Calculations on a Sb substitutional on Se in CdZn<sub>7</sub>S<sub>7</sub>Se (P3m1, trigonal) (1 in every 4 substituted) with DFT-HSE06 yield a computed widest gap near the Fermi level of 0.515 eV and a computed gap between filled and empty levels of 0.000 eV.